Computed values

MgCsH3 [R-3m] / DFT-HSE06 / electronic dielectric constant: 3.38 / refractive index: 1.84 / optical anisotropy Δn: 0.001 / reflectance in the transparent region below the gap: 0.087 / electronic part of the polarisability (α_el): 8.78 Å³ per formula unit